Simulation summary

## amorphous SiO2 film surface with an areal OH density of 4.1/nm², (dimethylamino)dimethyl(3,3,3-trifluoropropyl)silane adsorbed, A = 1.45 nm² per cell
optB88-vdW//r²SCAN+rVV10 results
remark: not checked against measurements; one patch of a glass that a learned potential made; the slab has a lower form
E_ads of the molecule (negative = bound): -1.39 eV